crystal & space group & theory & remark & result & lab value \\
\hline
Ba$_4$LuIr$_3$O$_{12}$ (barium lutetium iridium oxide) & R-3m & DFT-HSE06 & - & sizes of the largest moments within atomic spheres (Ir) 0.62 μB; sizes of the largest moments within atomic spheres (O) 0.11 μB & - \\
Al$_9$CrO$_{18}$B$_2$ & P1 & DFT-HSE06 & - & sizes of the largest moments within atomic spheres (Cr) 2.42 μB & - \\
Cs$_3$KCo$_2$Cl$_8$ (cesium potassium cobalt chloride) & P-3m1 & DFT-HSE06 & - & sizes of the largest moments within atomic spheres (Co) 2.58 μB & - \\
K2MgOs3O12 & R-3m & DFT-HSE06 & - & sizes of the largest moments within atomic spheres (Os) 0.32 μB; sizes of the largest moments within atomic spheres (O) 0.12 μB & - \\
Fr$_4$CdNi$_3$F$_{12}$ (francium cadmium nickel fluoride) & R-3m & DFT-HSE06 & - & sizes of the largest moments within atomic spheres (Ni) 1.76 μB & - \\
CrZrO$_4$ (chromium zirconium oxide) & P1 & DFT-HSE06 & - & sizes of the largest moments within atomic spheres (Cr) 1.65 μB & - \\
AgNiPdO$_4$ (silver nickel palladium oxide) & Imma & DFT-HSE06 & - & sizes of the largest moments within atomic spheres (Ni) 1.16 μB; sizes of the largest moments within atomic spheres (O) 0.11 μB & - \\
ErMn2O5 & Pbam & DFT-HSE06 & 4f moments left out & sizes of the largest moments within atomic spheres (Mn) 3.27 μB & ErMn2O5 (phase not stated): ordered moment 2.7 μB (for Mn, 1.5 K, Mn4+ site, helical order, neutron diffraction) \\
BaLa$_2$CuS$_5$ (barium lanthanum copper sulfide) & I4/mcm & DFT-HSE06 & - & sizes of the largest moments within atomic spheres (Cu) 0.31 μB; sizes of the largest moments within atomic spheres (S) 0.10 μB & - \\
quadruple perovskite Fe$_4$Cu$_3$CeO$_{12}$ & - & DFT-HSE06 & - & sizes of the largest moments within atomic spheres (Fe) 3.95 μB; sizes of the largest moments within atomic spheres (Cu) 0.42 μB & - \\
La$_2$Ni$_4$IrSb$_3$ (lanthanum nickel iridium antimonide) & P-4m2 & DFT-HSE06 & - & sizes of the largest moments within atomic spheres (Ni) 0.72 μB; sizes of the largest moments within atomic spheres (Ir) 0.46 μB & - \\
trigonal TlCoSbF6 & P3 & DFT-HSE06 & - & sizes of the largest moments within atomic spheres (Co) 2.63 μB & - \\
RaCeCl$_4$ (radium cerium chloride) & C2/c & DFT-HSE06 & - & sizes of the largest moments within atomic spheres (Ce) 1.03 μB & - \\
MgFeNpO6 & P-31c & DFT-HSE06 & - & sizes of the largest moments within atomic spheres (Fe) 4.10 μB & - \\
K$_2$VBr$_5$ (potassium vanadium bromide) & C2 & DFT-HSE06 & - & sizes of the largest moments within atomic spheres (V) 1.81 μB & - \\
LiCrCl$_4$ (lithium chromium chloride) & Imma & DFT-HSE06 & - & sizes of the largest moments within atomic spheres (Cr) 2.76 μB & - \\